Calculated properties

Au1 Cu2 Sn3 in No. 164, (10-10) slab, 3.6 Å film by PBEsol → electron work function 4.42 eV
B1 S5 Y6 in No. 12, (100) slab, 9.4 Å film by SG4 → electron work function 3.21 eV